DFT results

Calculations on the (010) surface of Sr2RhIrO6 (C2/m) (ending in Sr2RhIrO6 over Sr2RhIrO6) with r2SCAN meta-GGA yield a work function φ of 3.65 eV. With r²SCAN with HSE06 band edges, we obtain for silicon substituting for boron (Si_{B}) in monoclinic Cu2B2SeS3 (No. 5) a (1+/1−) transition level above the valence band of 2.03 eV and a (1+/1−) transition level below the conduction band of 0.54 eV. Calculations on a magnesium monovacancy (V_{Mg}) in tetragonal MgGa2O4 (magnesium gallate) (No. 91) with r²SCAN with HSE06 band edges yield a (1−/2−) double acceptor level above the valence band of 2.33 eV and a (1−/2−) double acceptor level below the conduction band of 2.42 eV. With r²SCAN+rVV10, we obtain for the monoclinic Cu(NH3)2Br (110) surface (No. 15) (terminated by 2 H, with Br beneath) an E_surf of 0.24 J/m². Calculations on fluorine substituting for sulfur (F_{S}) in orthorhombic SrCuScS3 (No. 63) (8f position, fractional coordinates 0, 0.37, 0.56, synthesis conditions most favouring the defect) with r²SCAN with HSE06 band edges yield a formation energy ΔE_f with the Fermi level at the center of the bandgap of 1.37 eV. With PBE0, we obtain for the nitrogen–zinc complex (N_{O}–Zn_{Ga}) in monoclinic InGaZnO4 (IGZO) (No. 10) (alloy in an ordered configuration) a binding energy E_b ((N_{O}-Zn_{Ga})¹⁻ formed from N_{O}⁰ + Zn_{Ga}¹⁻, energy cost of separating the pair) of -0.15 eV and a binding energy E_b ((N_{O}-Zn_{Ga})²⁻ formed from N_{O}¹⁻ + Zn_{Ga}¹⁻, energy cost of separating the pair) of -0.65 eV. Calculations on monoclinic PdAsSe4 (No. 10) with r²SCAN+rVV10 yield a vertical distance between the top and bottom atoms of a layer of 3.00 Å, a bulk layer spacing d of 5.87 Å and a shortest distance between atoms in adjacent layers of 3.47 Å. With r²SCAN+rVV10, we obtain for orthorhombic Zr3TiTe20 (No. 38) a Fermi-level density of states g(E_F) in the presence of SOC of 0.02 per eV per atom.